First-principles data

A silver-on-indium substitution in InN (sublattice concentration 1/18) was studied in HSE06 (remark: doubtful: the moment doesn't fit the electron count, so bands are partly filled on this k-mesh), where its calculated widest gap in the density of states around EF equals 0.318 eV, its calculated energy gap between occupied and unoccupied states equals 0.000 eV, its net μ_spin per cell equals 2.25 μ_B and its highest spin magnetic moment among all atomic sites equals 0.471 μ_B. In experiments on undoped InN (wurtzite, P63mc), the band gap is 0.69 eV (0 K).
Within HSE06+D3(BJ), a chlorine-on-sulfur substitution in HfSSe (P-1, triclinic) (sublattice concentration 1/12) is found to have a calculated widest gap in the density of states around EF of 1.526 eV and a calculated energy gap between occupied and unoccupied states of 0.000 eV.
Cu2ZnSiSSe3 (P1) was studied in evGW0@r2SCAN, where its calculated widest gap in the density of states around EF equals 1.413 eV and its calculated energy gap between occupied and unoccupied states equals 1.413 eV.
Within PBEsol, a mercury-on-zinc substitution in ilmenite-type ZnTiO3 (sublattice concentration 1/8) is found to have a calculated widest gap in the density of states around EF of 2.817 eV and a calculated energy gap between occupied and unoccupied states of 2.817 eV. As measured, undoped ZnTiO3 (R-3) has a band gap of 3.1 eV.
Within HSE06+D3(BJ), V2O5 (P2_1/c, monoclinic) is found to have a calculated widest gap in the density of states around EF of 3.708 eV and a calculated energy gap between occupied and unoccupied states of 3.708 eV. Experimentally, V2O5 (orthorhombic, Pmmn) has an optical gap of 2.2 eV (single crystal, optical absorption edge).
Within DSH, a neutral aluminum vacancy (site 3 of 4) in InGa2Al4N7 (R3m, rhombohedral) (42-atom simulation cell) (remark: doubtful) is found to have a calculated widest gap in the density of states around EF of 0.803 eV.
Within DSH, a neutral bromine vacancy (site 1 of 2) in KScIn2Br6 (R3, rhombohedral) (30-atom simulation cell) (remark: doubtful: a hybrid seldom loses a moment, so this one has probably kept a false state from its start) is found to have a calculated widest gap in the density of states around EF of 2.589 eV, a calculated energy gap between occupied and unoccupied states of 0.000 eV, a net μ_spin per cell of 0.000 μ_B and a highest spin magnetic moment among all atomic sites of 0.000 μ_B.
Within HSE06@PBE, a neutral gallium-on-aluminum antisite (site 2 of 3) in GaAlN2 (Cm, monoclinic) (36-atom simulation cell) is found to have a calculated widest gap in the density of states around EF of 4.217 eV and a calculated energy gap between occupied and unoccupied states of 4.217 eV.
Ba2Cu2HfS5 (C2/m, monoclinic) was studied in HSE06, where its calculated widest gap in the density of states around EF equals 1.065 eV and its calculated energy gap between occupied and unoccupied states equals 1.065 eV.
Within HSE06, an antimony-on-copper substitution in wurtzite-stannite Cu2HgSiS4 (sublattice concentration 1/8) is found to have a calculated widest gap in the density of states around EF of 1.345 eV and a calculated energy gap between occupied and unoccupied states of 1.345 eV.
Bi substituting for Sn in CaSnO3 (Pnma) (1 in 8) was studied in HSE06, where its calculated widest gap in the density of states around EF equals 2.012 eV, its calculated energy gap between occupied and unoccupied states equals 0.776 eV, its net μ_spin per cell equals 1 μ_B and its highest spin magnetic moment among all atomic sites equals 0.173 μ_B. In the lab, undoped CaSnO3 (orthorhombic perovskite, Pnma) shows a band gap of 4.4 eV.
Within HSE12s, a bismuth-on-zinc substitution in wurtzite ZnS (P6_3mc, hexagonal) (sublattice concentration 1/18) is found to have a calculated widest gap in the density of states around EF of 2.167 eV, a calculated energy gap between occupied and unoccupied states of 0.000 eV, a net μ_spin per cell of 1 μ_B and a highest spin magnetic moment among all atomic sites of 0.263 μ_B. Experiment gives undoped ZnS (2H, P63mc) a band gap of 3.91 eV (2 K, gap at Gamma).
anti-K2NiF4-type K4OBr2 was studied in r2SCANh, where its calculated widest gap in the density of states around EF equals 2.087 eV and its calculated energy gap between occupied and unoccupied states equals 2.087 eV.
Within HSE06, Ca3Cu2Zn2P4 (P-3m1, trigonal) is found to have a calculated widest gap in the density of states around EF of 0.780 eV and a calculated energy gap between occupied and unoccupied states of 0.780 eV.
A neutral selenium-on-tin antisite (next to 1 S and 5 Se) in Sn2Ge2SSe7 (Pm, monoclinic) (24-atom simulation cell) was studied in HSE06+D3(BJ), where its calculated widest gap in the density of states around EF equals 0.788 eV and its calculated energy gap between occupied and unoccupied states equals 0.788 eV.
A boron-on-silicon substitution in orthorhombic BeSiN2 (sublattice concentration 1/16) was studied in r²SCAN, where its calculated widest gap in the density of states around EF equals 5.733 eV and its calculated energy gap between occupied and unoccupied states equals 0.000 eV.
Within HSE06, Te substituting for P (site 2 of 4) in InAl7P4As4 (Pm) (1 in 16) is found to have a calculated widest gap in the density of states around EF of 2.190 eV and a calculated energy gap between occupied and unoccupied states of 0.000 eV.
A lead-on-germanium substitution in Be2Ge2PAs3 (C2, monoclinic) (sublattice concentration 1/8) was studied in r²SCAN, where its calculated widest gap in the density of states around EF equals 0.663 eV and its calculated energy gap between occupied and unoccupied states equals 0.663 eV.
Within r2SCAN+D3(BJ)-ATM, Y substituting for Ca in CaGeO3 perovskite (Pnma) (1 in 8) is found to have a calculated widest gap in the density of states around EF of 2.828 eV and a calculated energy gap between occupied and unoccupied states of 0.000 eV.
P substituting for Se in BeAg2GeSe4 (I-4) (1 in 16) was studied in r²SCAN (remark: doubtful: a missing or small moment may come from starting with too little spin, or none), where its calculated widest gap in the density of states around EF equals 1.097 eV and its calculated energy gap between occupied and unoccupied states equals 0.000 eV.
A cobalt-on-bismuth substitution in Bi2O2Se (I4/mmm, tetragonal) (sublattice concentration 1/10) was studied in HSE06, where its calculated widest gap in the density of states around EF equals 1.173 eV, its calculated energy gap between occupied and unoccupied states equals 1.173 eV, its net μ_spin per cell equals 2 μ_B and its highest spin magnetic moment among all atomic sites equals 1.898 μ_B.
Within DD-RSH-CAM, an iodine-on-bromine substitution in Sr4BiTe2Br (I4/mmm, tetragonal) (sublattice concentration 1/4) is found to have a calculated widest gap in the density of states around EF of 1.919 eV and a calculated energy gap between occupied and unoccupied states of 1.919 eV.
Within r²SCAN, a silicon-on-phosphorus substitution (site 1 of 2) in SrP (P-62m, hexagonal) (sublattice concentration 1/18) is found to have a calculated widest gap in the density of states around EF of 0.342 eV and a calculated energy gap between occupied and unoccupied states of 0.000 eV.
Within r²SCAN, an indium-on-tin substitution in rhombohedral CdSnO3 (sublattice concentration 1/8) is found to have a calculated widest gap in the density of states around EF of 1.641 eV and a calculated energy gap between occupied and unoccupied states of 0.000 eV. In the lab, undoped CdSnO3 (ilmenite, R-3) shows a band gap of 3.07 eV.